LiLa5S8 (I-4) by r2SCAN+SOC => volume 23.7 Å³ per atom